We ran RPBE on r²SCAN geometries on palladium diffusion by exchange with a vacancy in hexagonal molybdenum monocarbide [No. 187] (substituting for C, as a complex with a vacant C site) (remark: not checked against measurements; the host rearranges differently round the pair and the lone vacancy) and found that its binding energy of the solute–vacancy pair (positive values mean binding) is 0.72 eV.
When gold diffusion by exchange with a vacancy in tetragonal TaTiN2 [No. 141] (ordered-alloy cell, substitutional defect at N as a complex with a N monovacancy) is calculated with optB86b-vdW on r²SCAN geometries (remark: not checked against measurements), the binding energy of the solute–vacancy pair (positive values mean binding) is 0.59 eV.
When La migration by the vacancy mechanism in Ti3SiC2 [P63/mmc] (on Si's site, paired with a vacancy of Si) is calculated with RPBE on r²SCAN geometries (remark: not checked against measurements), the binding energy of the solute–vacancy pair (positive values mean binding) is -0.07 eV.
We ran DFT-r2SCAN on Zr migration by the vacancy mechanism in RuAl [Pm-3m] (starting from Zr on Ru's site and a vacancy of Ru, whose lowest pair has Zr moved to Al's site) (remark: not checked against measurements; the host rearranges differently round the pair and the lone vacancy) and found that its binding energy of the solute–vacancy pair (positive values mean binding) is 0.42 eV.
We ran DFT-r2SCAN on Fe migration by the vacancy mechanism in Ti2CN [I41/amd] (an ordered alloy, on Ti's site, paired with a vacancy of Ti) (remark: not checked against measurements) and found that its binding energy of the solute–vacancy pair (positive values mean binding) is 0.04 eV.
We ran optB86b-vdW on r²SCAN geometries on cobalt diffusion by exchange with a vacancy in cubic AlMo3 [No. 223] (substituting for Mo, as a complex with a vacant Mo site) (remark: not checked against measurements) and found that its binding energy of the solute–vacancy pair (positive values mean binding) is 0.42 eV.
We ran DFT-r2SCAN on beryllium diffusion by exchange with a vacancy in cubic AlSc [No. 221] (substituting for Al, as a complex with a vacant Al site) (remark: not checked against measurements) and found that its binding energy of the solute–vacancy pair (positive values mean binding) is -0.06 eV.
When Si migration by the vacancy mechanism in NiAl [Pm-3m] (starting from Si on Ni's site and a vacancy of Ni, whose lowest pair has Si moved to Al's site) is calculated with optB86b-vdW on r²SCAN geometries (remark: not checked against measurements; the host rearranges differently round the pair and the lone vacancy), the binding energy of the solute–vacancy pair (positive values mean binding) is 0.12 eV.
We ran RPBE on r²SCAN geometries on yttrium diffusion by exchange with a vacancy in hexagonal AlTa2C [No. 194] (Y substituting for Al together with an Al vacancy as the initial state, whose lowest-energy solute-vacancy complex places Y on an Ta site) (remark: not checked against measurements; the host rearranges differently round the pair and the lone vacancy) and found that its binding energy of the solute–vacancy pair (positive values mean binding) is 0.39 eV.
We ran RPBE on r²SCAN geometries on lithium diffusion by exchange with a vacancy in orthorhombic rhodium silicide [No. 62] (Si sublattice, paired with V_Si, lattice parameters b < a < c) (remark: not checked against measurements) and found that its binding energy of the solute–vacancy pair (positive values mean binding) is 0.15 eV.
When cadmium diffusion by exchange with a vacancy in trigonal divanadium nitride [No. 162] (substituting for V, as a complex with a vacant V site) is calculated with RPBE on r²SCAN geometries (remark: not checked against measurements), the binding energy of the solute–vacancy pair (positive values mean binding) is 0.59 eV.
When lanthanum diffusion by exchange with a vacancy in cubic hafnium mononitride [No. 225] (substituting for Hf, as a complex with a vacant Hf site) is calculated with RPBE on r²SCAN geometries (remark: not checked against measurements), the binding energy of the solute–vacancy pair (positive values mean binding) is 0.03 eV.
We ran RPBE on r²SCAN geometries on nickel diffusion by exchange with a vacancy in cubic platinum dialuminide [No. 225] (substituting for Al, as a complex with a vacant Al site) (remark: not checked against measurements) and found that its binding energy of the solute–vacancy pair (positive values mean binding) is 0.29 eV.
When lithium diffusion by exchange with a vacancy in cubic hafnium monocarbide [No. 225] (substituting for Hf, as a complex with a vacant Hf site) is calculated with DFT-r2SCAN (remark: not checked against measurements), the binding energy of the solute–vacancy pair (positive values mean binding) is 2.37 eV.
We ran DFT-r2SCAN on Pd migration by the vacancy mechanism in Ni3Si [Pm-3m] (on Ni's site, paired with a vacancy of Ni) (remark: not checked against measurements) and found that its binding energy of the solute–vacancy pair (positive values mean binding) is 0.23 eV.
We ran DFT-r2SCAN on scandium diffusion by exchange with a vacancy in tetragonal Nb4N3 [No. 139] (substituting for Nb, as a complex with a vacant Nb site) (remark: not checked against measurements) and found that its binding energy of the solute–vacancy pair (positive values mean binding) is 0.09 eV.
We ran PBEsol on r²SCAN geometries on cadmium diffusion by exchange with a vacancy in cubic ruthenium monosilicide [No. 221] (substituting for Si, as a complex with a vacant Si site) (remark: not checked against measurements; may not be converged with the cell's size) and found that its binding energy of the solute–vacancy pair (positive values mean binding) is -0.16 eV.
When Ge migration by the vacancy mechanism in Mo3Si [Pm-3n] (on Mo's site, paired with a vacancy of Mo) is calculated with optB86b-vdW on r²SCAN geometries (remark: not checked against measurements), the binding energy of the solute–vacancy pair (positive values mean binding) is 0.60 eV.
When scandium diffusion by exchange with a vacancy in cubic AlOs [No. 221] (Sc substituting for Os together with an Os vacancy as the initial state, whose lowest-energy solute-vacancy complex places Sc on an Al site) is calculated with DFT-r2SCAN (remark: not checked against measurements; the host rearranges differently round the pair and the lone vacancy), the binding energy of the solute–vacancy pair (positive values mean binding) is 0.22 eV.
When antimony diffusion by exchange with a vacancy in tetragonal titanium trialuminide [No. 139] (substituting for Al, as a complex with a vacant Al site) is calculated with PBEsol on r²SCAN geometries (remark: not checked against measurements), the binding energy of the solute–vacancy pair (positive values mean binding) is 0.38 eV.
When indium diffusion by exchange with a vacancy in cubic zirconium monocarbide [No. 225] (substituting for C, as a complex with a vacant C site) is calculated with DFT-r2SCAN (remark: not checked against measurements), the binding energy of the solute–vacancy pair (positive values mean binding) is 0.08 eV.
We ran PBEsol on r²SCAN geometries on gallium diffusion by exchange with a vacancy in tetragonal iridium dioxide [No. 136] (substituting for Ir, as a complex with a vacant Ir site) (remark: not checked against measurements) and found that its binding energy of the solute–vacancy pair (positive values mean binding) is -0.01 eV.
When antimony diffusion by exchange with a vacancy in hexagonal vanadium aluminum carbide [No. 194] (substituting for Al, as a complex with a vacant Al site) is calculated with RPBE on r²SCAN geometries (remark: not checked against measurements), the binding energy of the solute–vacancy pair (positive values mean binding) is 0.51 eV.